Within TASK, O vacancy with added N near the amorphous SiO2/amorphous InGaZnO4 interface (model 2) (d_int = 6.6 Å (in a-InGaZnO4, from interface #1)) (remark: one site in one model; a metastable level in HSE06; the glass itself may hold the carrier; a nearby site is lower; a lower state of another sort isn't counted; includes a wider rearrangement of the stack; the same calculation in HSE06 missed its lab check) is found to have a trap energy ET − EV for the +2/+1 transition, with respect to the a-InGaZnO4 valence band of 0.69 eV and a trap energy ET − EV for the +1/0 transition, with respect to the a-InGaZnO4 valence band of 0.25 eV.
Within TASK, an O vacancy with added NH near the interface of amorphous Al2O3 on amorphous InGaZnO4 (0.7 Å into the amorphous InGaZnO4 from interface 2) (remark: one site in one model; one charge is only metastable; the glass itself may hold the carrier; the passivant doesn't stay bonded at the defect; includes a wider rearrangement of the stack; an unsure charge correction; the same calculation in HSE06 missed its lab check) is found to have a trap energy ET − EV for the +4/+3 transition, with respect to the a-InGaZnO4 valence band of -0.88 eV, a trap energy ET − EV for the +4/+2 transition, with respect to the a-InGaZnO4 valence band of -0.59 eV and a trap energy ET − EV for the +3/+2 transition, with respect to the a-InGaZnO4 valence band of -0.30 eV.